First-principles data

r2SCAN+rVV10 gives Na2PdPtIn (space group P2/m) a mass density of 7.20 g cm⁻³, an energy relative to the most stable decomposition products of 75 meV/atom, a cohesive energy Ec of 3.40 eV per atom and a density of states at the Fermi level of 0.31 per eV per atom.
HSE06 predicts that Ti3Fe3AlSb3 (titanium iron aluminum antimonide) (space group Imm2) has a calculated VBM–CBM gap of 1.3 eV.
RPBE gives the (10-11) surface of YCo3B2 (yttrium cobalt boride) (space group P6/mmm) a RPBE molecular adsorption energy of N2 of -0.92 eV.
r²SCAN predicts that Er3SiSe2 (space group Immm) has a modulus of rigidity (G) of 55 GPa and a modulus of elasticity of 134 GPa.
HSEsol predicts that Ag5CdBeAl5Te12 (space group C2) has a formation energy from the elements of -0.5 eV per atom.
DD-r2SCANH with spin-orbit coupling predicts that Na2ZrSnTe4 (sodium zirconium tin telluride) (space group P2/c) has a bandgap difference (lowest direct − fundamental, DD-r2SCANH) of 0.13 eV.
r²SCAN predicts that Zr5CSb3 (space group Pnma) has a formation energy from the elements of -0.7 eV per atom.
HSE06 predicts that Ba3Nb2VO9 (space group P-3m1) has a calculated VBM–CBM gap of 1.2 eV.
r2SCAN+rVV10 predicts that SrMg2Se3 (strontium magnesium selenide) (space group P-3m1) has a hydrogenic donor binding energy of 36.2 meV, an aB* of a hydrogen-like donor of 12.7 Å and a static permittivity εs in the screened Coulomb potential of a point charge of 15.3.
r2SCAN+rVV10 gives Tb2Se3 (space group Fddd) a volume of 29 Å³/atom.
r²SCAN gives Mg2Sn5Se12 (magnesium tin selenide) (space group P2/m) a mass density of 5.21 g cm⁻³, an energy relative to the most stable decomposition products of 30 meV/atom and a cohesive energy Ec of 3.24 eV per atom.
r²SCAN predicts that MnNiSi (manganese nickel silicide) (space group F-43m) has a calculated VBM–CBM gap of 0.0 eV.
r²SCAN gives Y4SiTe3 (space group Cmmm) a calculated VBM–CBM gap of 0.0 eV.
r2SCAN+U ΔSCF, scaled to measurement gives CaSnN2 (space group P63/mmc) an estimated lowest 4f→5d absorption energy of Ce³⁺ of 1.99 eV.
PBEsol gives SrIr2BeB (strontium iridium beryllium boride) (space group P4/mmm) a net magnetic moment μ of 0.0 Bohr magnetons per atom.
HSE06 predicts that PtSnS (platinum tin sulfide) (space group Pca21) has a calculated minimum direct band gap of 1.22 eV and a calculated band-gap energy (incl. SOC) of 1.05 eV.
r²SCAN predicts that Co2IrPt2 intermetallic (space group R-3m) has a formation energy from the elements of 0.0 eV per atom.
r²SCAN predicts that Hf3Pd6In (space group P4/mmm) has a mass density of 12.41 g cm⁻³, an energy relative to the most stable decomposition products of 23 meV/atom, a cohesive energy Ec of 5.38 eV per atom and a density of states at the Fermi level of 0.64 per eV per atom.
r2SCAN+rVV10 predicts that the (0 1 0) surface of ZnInAsTe (space group Cc) has an IP of 5.2 eV.
r²SCAN predicts that Sr7Ag2O12 (strontium silver oxide) (space group R32) has a net magnetic moment μ of 0.0 Bohr magnetons per atom.
HSE06 gives Zn8P2SeS3Br2 (space group P-4) a calculated VBM–CBM gap of 2.8 eV.
r2SCAN+rVV10 gives In7AsP6 (space group Cmc21) a mass density of 4.88 g cm⁻³, an energy relative to the most stable decomposition products of 7 meV/atom and a cohesive energy Ec of 3.41 eV per atom.
r²SCAN gives WRu2Ir (space group Pmm2) a mass density of 16.91 g cm⁻³, an energy relative to the most stable decomposition products of 72 meV/atom, a cohesive energy Ec of 7.09 eV per atom and a density of states at the Fermi level of 0.58 per eV per atom.
r²SCAN gives M-holmium orthotantalate a bulk modulus K of 171 GPa.
r2SCAN+rVV10 predicts that 1T-tantalum(IV) selenide (space group P-3m1) has an exfoliation energy per unit area of 23.9 meV Å⁻² and an exfoliation energy per unit area without the van der Waals term of 5.5 meV Å⁻².
r²SCAN gives the (0001) surface of Y3Cd2Ga4Si2 (yttrium cadmium gallium silicide) (space group P-3m1) a WF of 3.9 eV.
r2SCAN+rVV10 predicts that Ca4N2Cl (space group R-3m) has a formation energy from the elements of -1.5 eV per atom.
r²SCAN predicts that Ba2La7As3Se4S2 (space group I4/mmm) has a net magnetic moment μ of 0.0 Bohr magnetons per atom.
r²SCAN predicts that Na2BaCuGaSi3 (space group Pmn21) has a modulus of rigidity (G) of 19 GPa and a modulus of elasticity of 50 GPa.
r2SCAN+rVV10 gives Th4Ge3Bi (space group I4/mmm) a modulus of rigidity (G) of 50 GPa and a modulus of elasticity of 126 GPa.
HSE06 predicts that MgBeSn2P4 (magnesium beryllium tin phosphide) (space group I-4) has a calculated VBM–CBM gap of 1.9 eV.
r2SCAN+rVV10 gives CdBe3Te4 (cadmium beryllium telluride) (space group I-42m) a calculated minimum direct band gap of 2.38 eV.